When a single Mo adatom on Ta(110) with 0.25 ML Pb substituted into the top layer is calculated with RPBE (remark: the same calculation in r2SCAN+rVV10 missed its lab check on metal adatoms; the adatom is metastable, as it's lower once it enters or rearranges the surface; the added element's arrangement is assumed), the energy change on adsorbing an isolated atom on the surface (negative if bound) is -3.919 eV.